At the TASK level, interstitial C near the interface of nitrided SiO2 on 4H-SiC(11-20) (0.9 Å into the 4H-SiC from interface 2, bonded to 1 C + 2 Si at charge +2, bonded to 4 Si at charge -2) (remark: one site in one model; the defect moves or rebonds away from this site; not converged with the cell's size; the same calculation in HSE06 missed its lab check) shows a U_eff = E(q+1) + E(q−1) − 2E(q) at q = 0 of 1.30 eV and a U_eff = E(q+1) + E(q−1) − 2E(q) at q = -1 of -0.61 eV.
At the TASK level, an As vacancy near the interface of Al2O3 on cation-terminated In0.5Ga0.5As(001) (2.0 Å into the In0.5Ga0.5As from interface 1, the upper cation-terminated (001) face of In0.5Ga0.5As against Al2O3, at a site bonded to 2 Ga + 2 In) (remark: one site in one model; includes a wider rearrangement of the stack; the same calculation in HSE06 missed its lab check) shows a U_eff = E(q+1) + E(q−1) − 2E(q) at q = +2 of -1.15 eV, a U_eff = E(q+1) + E(q−1) − 2E(q) at q = +1 of 1.85 eV, a U_eff = E(q+1) + E(q−1) − 2E(q) at q = 0 of -0.01 eV and a U_eff = E(q+1) + E(q−1) − 2E(q) at q = -1 of 1.46 eV.
According to r²SCAN, interstitial chlorine near the interface between amorphous Al2O3 and the underlying amorphous InGa3Zn2O8 (depth 1.3 Å in a-InGa3Zn2O8 from interface 2, q = +1: 1 Ga, 1 In and 1 Zn neighbours, q = -1: 1 Ga and 1 Zn neighbours) (remark: one site in one model; includes a wider rearrangement of the stack; involves a charge at which the stack's own anions bond to each other; the defect moves or rebonds away from this site; not converged with the cell's size; the same calculation in HSE06 missed its lab check) has a U_eff = E(q+1) + E(q−1) − 2E(q) at q = 0 of -0.70 eV.
At the HISS level, interstitial H near the Si3N4/GaN(1-100) interface (d = 4.6 Å from interface 2 into a-Si3N4, bonding: 1 N (q = +1), 1 Si (q = -1)) (remark: one site in one model; the same calculation in HSE06 missed its lab check) shows a U_eff = E(q+1) + E(q−1) − 2E(q) at q = 0 of -4.75 eV.